Crystal & Symmetry & System & Method & Mean radial displacement of the defect's first coordination shell (positive outward) [Å] & Maximum host-atom displacement [Å] \\
\hline
IrBa$_2$O$_6$ & P6$_3$mc, #186 & neutral Ir monovacancy (VIr), 54-atom cell & r2SCAN meta-GGA & -0.059 & 0.752 \\
NiRuCa$_2$Ge$_2$ & P$\bar{4}$m2, #115 & neutral antisite Ge on the Ru sublattice (GeRu), 24-atom cell & r2SCAN meta-GGA & 0.100 & 0.107 \\